According to DFT (r2SCAN), Lu3Mn2Si3 in No. 63 has a bulk modulus of 94 GPa.